Calculated properties

When a neutral Se-site vacancy (site 2 of 3) in NaPSe₃ in P1̄ (30-atom cell, from the pure elements) is calculated with PET-OMAD-S (machine-learned potential), the energy of formation is 0.71 eV. When a neutral Au-site vacancy in calcium gold silicide (CaAu₂Si₂) in I4/mmm (25-atom cell, from the pure elements) is calculated with r2SCAN+SOC, the energy of formation is 0.90 eV. When a neutral H interstitial in TiNb2Al2 in P4/mbm (30-atom cell, from the pure elements) is calculated with HSE (remark: doubtful: it includes the strain energy of another functional's geometry), the energy of formation is -1.08 eV. We ran mBEEF on a neutral C-site vacancy (next to 6 Ta) in tantalum tungsten vanadium carbide (Ta₅W₂VC₈) in Cm (48-atom cell, from the pure elements) (remark: doubtful: it includes the strain energy of another functional's geometry) and found that its energy of formation is 0.27 eV. We ran r²SCAN on a neutral P-on-Sb antisite (site 2 of 2) in Al₇P₂As₃Sb₂ in R3m (56-atom cell, from the pure elements) and found that its energy of formation is -1.18 eV. We ran HSE on a neutral Au vacancy (14-fold site) in SrAu10Zn2 in P-1 (26-atom cell, from the pure elements) (remark: doubtful: it includes the strain energy of another functional's geometry) and found that its energy of formation is 0.47 eV. We ran HSE on a neutral In-on-Pd antisite (site 3 of 3) in calcium palladium indium antimonide (Ca₂Pd₄InSb₃) in P4̄m2 (30-atom cell, from the pure elements) (remark: doubtful: it includes the strain energy of another functional's geometry) and found that its energy of formation is 1.66 eV. We ran MS2 on a neutral Sn-on-Hf antisite in HfSnS₂Te₂ in Imma (24-atom cell, from the pure elements) (remark: doubtful: it includes the strain energy of another functional's geometry) and found that its energy of formation is 2.73 eV. We ran SOGGA on neutral interstitial Ge in lanthanum aluminum germanide (La₂Al₂Ge) in Cmcm (30-atom cell, from the pure elements) (remark: doubtful: it includes the strain energy of another functional's geometry) and found that its energy of formation is 0.96 eV. When a neutral Se-site vacancy in NbBSe in R3̄m (24-atom cell, from the pure elements) is calculated with LAK (remark: doubtful: it includes the strain energy of another functional's geometry), the energy of formation is 1.81 eV. We ran GGA-PBEsol on a neutral Te vacancy (next to 1 Cd, 1 Hg and 2 Zn) in CdHgZn2Te4 in Amm2 (32-atom cell, from the pure elements) and found that its energy of formation is 1.91 eV. When a neutral W-site vacancy in Nb-W-Mo compound NbWMo₂ in P4/mmm (32-atom cell, from the pure elements) is calculated with GGA-PBEsol, the energy of formation is 4.50 eV.